{"compound": "marcasite-type RuN₂", "system": "C substituting for N, 6.25% C doping", "method": "r2SCAN", "electronic density of states near the Fermi level (within about 0.4 eV) [states/eV per atom]": 0.436}
{"compound": "monoclinic InHg₁₀Ba₃", "space_group": "C2/m", "system": "Au substituting for Hg (10-fold site), substitution level 1/20", "method": "PBEsol", "electronic density of states near the Fermi level (within about 0.4 eV) [states/eV per atom]": 0.500}
{"compound": "monoclinic ordered Hf₀.₇₅Ti₀.₂₅N", "space_group": "C2/m", "method": "r²SCAN+rVV10", "electronic density of states near the Fermi level (within about 0.4 eV) [states/eV per atom]": 0.352}
{"compound": "AlB2-type TiB₂", "system": "Nb substituting for Ti, 6.25% Nb doping", "method": "r2SCAN", "electronic density of states near the Fermi level (within about 0.4 eV) [states/eV per atom]": 0.156}
{"compound": "tetragonal Ta₅HfC₆", "space_group": "P4/mmm", "system": "Si substituting for C (site 3 of 4), substitution level 1/24", "method": "HSE06", "electronic density of states near the Fermi level (within about 0.4 eV) [states/eV per atom]": 0.245}
{"compound": "alpha-Ta₂C", "system": "Zr substituting for Ta, substitution level 1/18", "method": "optB88-vdW", "electronic density of states near the Fermi level (within about 0.4 eV) [states/eV per atom]": 0.332}
{"compound": "tetragonal Nb₂Hf₂CN₃", "space_group": "P4/mmm", "system": "Ti substituting for Hf (next to 6 N), substitution level 1/8", "method": "r2SCAN", "electronic density of states near the Fermi level (within about 0.4 eV) [states/eV per atom]": 0.401}
{"compound": "Cu3O", "space_group": "P-31m", "method": "BEEF-vdW", "electronic density of states near the Fermi level (within about 0.4 eV) [states/eV per atom]": 0.282}
{"compound": "hexagonal Rh₆CaAs₄", "space_group": "P-6m2", "system": "Zn substituting for As (9-fold site), substitution level 1/12", "method": "PBEsol", "electronic density of states near the Fermi level (within about 0.4 eV) [states/eV per atom]": 0.475}
{"compound": "hexagonal GaHf₂N", "space_group": "P6₃/mmc", "system": "neutral Hf-site vacancy, 32-atom supercell", "method": "r2SCAN", "electronic density of states near the Fermi level (within about 0.4 eV) [states/eV per atom]": 0.290}
{"compound": "tetragonal AlGa₃Pt₄Ca₂", "space_group": "P-4m2", "method": "HISS", "electronic density of states near the Fermi level (within about 0.4 eV) [states/eV per atom]": 0.327}
{"compound": "hexagonal InZrSc", "space_group": "P6₃/mmc", "system": "Sn substituting for In, substitution level 1/12", "method": "HSE06", "remark": "doubtful: the cells may differ in a second way, such as a distortion that only some of them made, so their differences needn't come from the stated change", "electronic density of states near the Fermi level (within about 0.4 eV) [states/eV per atom]": 0.798}